First-principles data

We ran LAK with a full core hole on r2SCAN geometries on the mean spectrum of 8 random O atoms in amorphous Ga-Zn oxide (Ga:Zn = 1:5) (defect-free, quenched sample 4, 1 eV broadening, energy scale calibrated to ZnO's measured peak) (remark: such values missed their lab check; a learned potential made the glass) and found that its O K-edge onset energy (σ = 0.25 Mb) is 532.03 eV, its intensity-weighted mean energy of the O K-edge absorption (528–548 eV) is 538.42 eV and its energy position E_max of the only O K-edge XAS maximum is 534.6 eV.
We ran r2SCAN ΔSCF on r2SCAN+rVV10 geometries on a Cl atom (bonded to Mo; one of 4 alike) of intact adsorbed MoOCl4 on fluorinated monoclinic HfO2(-111), with 18.3 F per nm² (coverage 0.76 per nm²) (remark: not checked against measurements; the surface is metastable, as it has a lower form) and found that its chemical shift ΔEb of the chlorine 2p3/2 binding energy relative to chlorine bonded to molybdenum in MoOCl₄ vapour is -1.16 eV, its Cl 2p3/2 CLS in the initial-state approximation, relative to Cl bonded to Mo in isolated MoOCl₄ molecules is -0.28 eV and its final-state component ΔE_final of the Cl 2p3/2 shift from Cl bonded to Mo in MoOCl₄ gas is -0.88 eV.
We ran HSE06 on r2SCAN geometries on an extra Ag atom in amorphous Si3N4 (mean over cells' lowest sites) (remark: not checked against measurements; a learned potential made the glass; the guest binds to a flaw of the glass in some cells; charge or spin leaves the guest in some cells) and found that its (2+/1+) level relative to the valence band maximum is 0.04 eV.
When a Zn atom (bonded to 4 O; 3.80 Å from the defect) at an O vacancy (charge +2; the missing O was bonded to 3 Ga; nearest metals Ga at 1.8 Å, Ga at 1.8 Å, Ga at 2.3 Å, Zn at 3.3 Å and Zn at 3.4 Å) in amorphous ternary oxide containing gallium and zinc in a mole ratio of 1 to 1 is calculated with LAK on r2SCAN geometries (remark: such values missed their lab check; a learned potential made the glass; includes a lasting rearrangement of the glass), the ⁶⁷Zn quadrupolar coupling constant C_Q is 12.6 MHz.
When a Co atom (bonded to N and 3 C) of intact adsorbed Co(CO)3(NO) on clean Rh(111) surface (coverage 1.01 per nm²) is calculated with r2SCAN on r2SCAN+rVV10 geometries (remark: at best metastable, as a reacted form is lower), the ground-state Bader charge of Co is 0.63 e, the Bader charge of Co with the core hole (hole charge included) is 0.48 e and the screening electrons gained by the adsorbate with the core hole (Bader count, which overstates charge transfer) is 0.96.
When a recoiling C atom in SiC (space group P63mc) (4H polytype, on one of the polytype's inequivalent sites, bonded to 4 Si, 192-atom cell at 0 K, kicked along [0.45 0.55 -1 0.12], 26° from pointing at a bonded neighbour, on a line that passes 0.8 Å from the C atom 3.0 Å ahead) is calculated with r2SCAN molecular dynamics (remark: not checked against measurements), the Ed (any lasting lattice damage) is 49.1 eV.
When the Cᵢ defect in BiSbTe₃ (space group P2/m, No. 10) (an ordered alloy) is calculated with r2SCAN+rVV10 (remark: a lower state may be missing; the spin is unsure; this charge state isn't settled), the C local moment for q = +3 (PAW sphere) is 0.32 Bohr magnetons.
We ran rev-vdW-DF2//r2SCAN+rVV10 on the reaction SiH2(NEt2)2 → SiH2(NEt2)* + NEt2* (dissociative adsorption) on pristine α-quartz SiO₂(0001) reconstructed to close the surface with siloxane bridges (1.44 nm² cell) (remark: r2SCAN+rVV10 missed its lab check on barriers; another bond may react more easily; may be largely strain; the saddle may be that of another motion) and found that its activation barrier for the reverse reaction is -0.01 eV.
We ran rev-vdW-DF2 on an ordered monolayer of the sulfonic acid C8H18O3S (R-SO3H → RSO3* + H*, R = octyl, H* on a surface anion) on bare tetragonal SrTiO3(001), TiO2-ended (2.2 molecules per nm², 2 per cell) (remark: this kind of calculation missed its lab check) and found that its molecular layer thickness, taken as the vertical distance from the uncoated surface's top atom to the layer's top atom, H not counted is 6.8 Å.
We ran LAK on r2SCAN geometries on an O atom (bonded to 1 In and 2 Ga; 3.94 Å from the defect) at an O vacancy with two H 2.1 and 4.1 Å away (charge +2; as one H on metal and a hydroxyl; the missing O was bonded to 1 In and 2 Ga; the metals nearest to the vacant site are Ga at 2.4 Å, In at 2.5 Å, Ga at 2.6 Å, In at 3.2 Å and In at 3.3 Å) in amorphous 3:2:1 indium-gallium-zinc oxide (remark: such values missed their lab check; a learned potential made the glass) and found that its C_Q (e²qQ/h) of ¹⁷O is 5.68 MHz.
When a layer of F atoms adsorbed on the Cu(100) surface (5.1 F atoms/nm²) is calculated with rev-vdW-DF2 (remark: this method missed its lab check on pure metals), the average binding energy per F with μ_F = E(HF, g) − ½ E(H₂, g), negative if exothermic is -0.35 eV.
When the aqueous oxidation of the Si-H bond of SiH-H on an edge of a ten-atom cage cut from silicon and capped with H, as on a (100) face (a cluster model of silicon) by H2O2 with HCl (3 further explicit waters, etchant at 1 mol/L, its parts already together, one-step oxidation) is calculated with r2SCAN-D4/SMD//B3LYP-D4 (remark: this method missed its lab check; the change with temperature is unreliable), the log10 of the pseudo-first-order Eyring rate constant per bond in s⁻¹ at 80 °C and 1 mol/L preassociated etchant is -0.9.
We ran r2SCAN on Ge on C's site next to O on C's site in C (space group Fd-3m) (charge -2, Cs symmetry, further mode above the host's phonon bands: the only one, largest on a C with 4 C as neighbours) and found that its harm. freq. is 1390 cm⁻¹.
When AlCl adsorbed on Al/Cu-terminated θ-CuAl₂(101) is calculated with optB88-vdW//rev-vdW-DF2 (remark: the same calculation in rev-vdW-DF2 missed its lab check), the E_ads (negative if bound) is -1.80 eV and the reaction energy of formation from solid aluminum, gaseous HCl and gaseous H₂ is -1.60 eV.
We ran ωB97X-D3(BJ) on the formation of Cu(SiH₃)₂(acac) from Cu(acac) and Si₂H₆ via gas-phase oxidative addition (acac: acetylacetonate) (remark: the bond is only partly broken in the product) and found that its change in entropy from reactants to products at 298 K and 1 bar is -155.6 J/(mol K) and its reaction zero-point energy change ΔE_ZPE is 6.4 kJ/mol.
We ran rev-vdW-DF2 on r2SCAN+rVV10 geometries on the reaction As-As + HF → As-F + H-As of one molecule with one As-As bond in glassy As₂Se₃ (at one 2.57 Å bond picked for a low transition state, with the attacked As bonded to 2 Se and 1 As, and the leaving As to 2 Se and 1 As at angles of 93° and 104° to the bond) (remark: the same calculation in r2SCAN+rVV10 missed its lab check on reaction energies; a learned potential made the glass) and found that its reaction energy relative to the gas-phase molecule and the pristine glass (negative = exothermic) is 0.15 eV.
When V_Ga-Sc_Ga in wurtzite gallium nitride (space group P6₃mc, No. 186) (charge -3, atom: Ga with 4 N at 1.84 to 2.00 Å, 3.1 Å from the defect) is calculated with r2SCAN ΔSCF (remark: such values missed their lab check, which had only other elements), the Ga 2p core-level binding energy shift from the defect-free crystal is -1.39 eV, the initial-state contribution to the Ga 2p core-level shift relative to the perfect crystal is -1.38 eV and the ΔEB(Ga 2p) due to final-state effects (vs. the pristine host) is -0.01 eV.
When a C atom (in CH2O; bonded to 2 H and O, and to Co of the surface) of the adsorbed product of the step OMe* → H2C=O* + H* (earlier: OMe is adsorbed alone) on bare Co(0001) (coverage 1.19 per nm²) is calculated with r2SCAN ΔSCF on r2SCAN+rVV10 geometries (remark: the product may have lower forms), the C 1s core-level binding energy (CLBE, Fermi-level reference, aligned to one measured peak) is 284.45 eV.
We ran r2SCAN on an As vacancy near the interface of pseudomorphic In0.5Ga0.5As on InP(001) (6.6 Å into the In0.5Ga0.5As from interface 1, at a site bonded to 2 Ga + 2 In) (remark: one site in one model; one charge is only metastable; the defect moves or rebonds away from this site; not converged with the cell's size; the same calculation in HSE06 missed its lab check) and found that its defect transition level (-1/-3) above EV of In₀.₅Ga₀.₅As is 0.81 eV and its defect transition level (-2/-3) above EV of In₀.₅Ga₀.₅As is 0.75 eV.
When a C atom (in C3H7AlO; bonded to 3 H and C; one of 2 alike) of the adsorbed product of the step O-H* + O-AlMe(OiPr)* → (O)2Al(OiPr)* + CH4 (earlier: AlMe2(OiPr) monomer binds at O-H and loses Me as CH4) on hydroxylated alpha-phase Al₂O₃ (0001) with 15.3 × 10¹⁴ bridging OH groups per cm² (coverage 0.73 per nm²) is calculated with HSE06 ΔSCF on r2SCAN+rVV10 geometries (remark: not checked against measurements; the product may have lower forms), the chemical shift of the C 1s binding energy against C with 3 H and one C as neighbours in the free AlMe2(OiPr) molecule is -1.66 eV.
We ran HSE06 on interstitial O near the interface of Al2O3 on Al0.25Ga0.75N(0001) (5.9 Å into the Al0.25Ga0.75N from interface 1, the Ga face, (0001), of Al0.25Ga0.75N against Al2O3, bonded to 1 Al + 3 Ga at charge +2, bonded to 1 Al + 2 Ga at charge -2) (remark: one site in one model; shallow levels aren't counted; includes a wider rearrangement of the stack; the defect moves or rebonds away from this site; its depth differs with its charge) and found that its energetically favoured charge state with EF at the top of the Al₀.₂₅Ga₀.₇₅N valence band is 2 e and its favored charge state under n-type-limit conditions, EF = EC of Al₀.₂₅Ga₀.₇₅N is -2 e.
We ran HSE06 on N at the Si site with added H near the SiO₂/Si(001) interface, interface structure 3 (0.8 Å into the amorphous SiO2 from interface 1) (remark: one site in one model; the passivant doesn't stay bonded at the defect; its depth differs with its charge) and found that its total spin magnetic moment (q = +1) is 1 Bohr magnetons and its Hirshfeld spin moment of the Si atom carrying the most spin, charge state +1 is 0.47 Bohr magnetons.
We ran r2SCAN+rVV10 on one HF molecule in Si₂₈B₆P₄O₇₅ model of BPSG with three B and two P for every 14 Si (at one cell's bottleneck, in a ring of 7 Si, 1 B, 3 P and 11 O atoms, centred 2.33 Å from the nearest atom of the undisturbed glass, closest contact H to O 1.65 Å) (remark: the glass is a bond-switching model; for the intact gas, which may also react with the glass) and found that its jump length across the barrier is 5.1 Å, its net displacement of the most displaced host atom in the barrier-crossing event is 0.6 Å, its ΔE‡ for that one hop from the shallower to the deeper site (coarser settings) is 0.32 eV and its hopping barrier for that one jump from its deeper minimum, using coarser settings is 0.62 eV.
We ran RPBE ΔSCF on r2SCAN+rVV10 geometries on a surface Al atom (bonded to 9 Al, and to B of the adsorbate; 0.1 Å above the adsorbate-free surface's top heavy atom) beside the adsorbed product of the step BH3 → BH2* + H* on bare Al(111) (coverage 0.91 per nm²) (remark: its lab check passed, but had no case like this; the product may have lower forms) and found that its Al 2p3/2 core-level binding energy (CLBE, Fermi-level reference, aligned to one measured peak) is 72.50 eV and its Al 2p3/2 chemical shift referenced to the substrate's own Al 2p3/2 line is -0.15 eV.